Computed values

Compound, Symmetry, Case, Functional, Remark, Result
Nb2Ru3Ge2, R3m, electrons in the conduction band, HSE06 + spin-orbit coupling, -, (S²σ/τ)_max at T = 300 K 7.3 ×10¹⁰ W/(m K² s); (S²σ/τ)_max at T = 600 K 19 ×10¹⁰ W/(m K² s); (S²σ/τ)_max at T = 900 K 32 ×10¹⁰ W/(m K² s)
SrPS4, P-1, electrons, r2SCAN + spin-orbit coupling, -, thermopower S with 1e+18 carriers/cm³ at 600 K -741 uV/K; thermopower S with 1e+19 carriers/cm³ at 600 K -542 uV/K; thermopower S with 1e+20 carriers/cm³ at 600 K -344 uV/K; thermopower S with 1e+21 carriers/cm³ at 600 K -141 uV/K
Ba3(BO3)As, P63/mmc, -, r²SCAN, -, rms displacement of B along one axis at 0 K 5.5 pm; rms displacement of B along one axis at 300 K 8.6 pm; rms displacement of O along one axis at 0 K 6.3 pm; rms displacement of O along one axis at 300 K 10.3 pm; rms displacement of As along one axis at 0 K 4.8 pm; rms displacement of As along one axis at 300 K 10.7 pm
SrCo2(AsO4)2, P-1, at 300 K, r2SCAN+U, -, frequency ω at which the normalized cumulative κL of 100 nm grains reaches 50% 52 1/cm; frequency ω at which the normalized cumulative κL of 100 nm grains reaches 90% 196 1/cm
In5S5Br, Pmn21, -, r²SCAN, -, static εr 25.8
AgAuZn2, Fm-3m, -, PBEsol + spin-orbit coupling, -, λe-ph 0.45; percentage of the electron-phonon coupling constant λ from the three lowest branches 56 %; critical temperature for superconductivity 0.29 K; anisotropic Tc 0.34 K; McMillan superconducting critical temperature 0.36 K; Allen–Dynes Tc 0.37 K
Na3BS3, C2/c, -, r²SCAN, -, 1D u_rms(Na) at 298 K 0.237 Å; 1D u_rms(B) at 298 K 0.118 Å; 1D u_rms(S) at 298 K 0.127 Å
K2Cd2Te2Se, C2/m, -, r2SCAN+rVV10, has imaginary modes, minimum phonon frequency (negative if imaginary) -23 1/cm; maximum phonon frequency 240 1/cm; highest long-wavelength LO phonon frequency ωLO 240 1/cm
Ba4ZrN4, P-1, -, r2SCAN + spin-orbit coupling, "The undoped crystal's own electrons and holes change the coefficient by 10 μV/K or more up to 10¹⁸ per cm³ at 900 K, and the second set's often at heavier doping and lower temperature too. Those values hang on the gap, and on giving electrons and holes the same relaxation time. r2SCAN usually makes a gap too narrow. HSE06 gives these bands a gap of 1.84 eV", undoped electrical conductivity over relaxation time at 600 K 2.1e-05 ×10¹⁸ per Ω m s; undoped electrical conductivity over relaxation time at 900 K 0.0025 ×10¹⁸ per Ω m s
NiCO4, P21, -, r2SCAN+U and HSE06, -, ε_inf 2.99; ionic dielectric constant 3.30; index of refraction (n) 1.73; birefringence Δn 0.145; below-gap reflectance 0.071; electronic polarizability volume 5.98 Å³ per formula unit
Sr3Fe2O4Cl2, I4/mmm, -, r2SCAN+U, -, average phonon frequency of the Sr atoms 131 1/cm; average phonon frequency of the Fe atoms 220 1/cm; average phonon frequency of the O atoms 352 1/cm; average phonon frequency of the Cl atoms 152 1/cm
Ca3Lu4O9, R3, -, r²SCAN, signs depend on the cell's orientation, piezoelectric coefficient d11 -1.6 pC/N; piezoelectric coefficient d14 1.0 pC/N; piezoelectric coefficient d15 9.7 pC/N; piezoelectric coefficient d22 0.6 pC/N; piezoelectric coefficient d31 1.1 pC/N; piezoelectric coefficient d33 -1.7 pC/N
Sr4CuZnW2O12, P4/m, -, HSE06, -, ε_inf 4.28; index of refraction (n) 2.07; birefringence Δn 0.042; below-gap reflectance 0.121; electronic polarizability volume 31.0 Å³ per formula unit
Gd11Y5O24, C2, -, r²SCAN, -, calculated VBM–CBM gap 4.11 eV
LiBaBO3, P21/c, -, r²SCAN, -, Fröhlich coupling constant α for electrons 3.87; stabilisation energy of the electron polaron 207 meV; electron-polaron mass m_pol 2.2 mₑ; Frohlich coupling strength for holes 8.42; mean energy of the longitudinal polar phonons 51 meV
CsAlMo2O8, P-3m1, hole-type charge carriers, r2SCAN + spin-orbit coupling, -, (S²σ/τ)_max at T = 300 K 7.8 ×10¹⁰ W/(m K² s); (S²σ/τ)_max at T = 600 K 19 ×10¹⁰ W/(m K² s); (S²σ/τ)_max at T = 900 K 25 ×10¹⁰ W/(m K² s)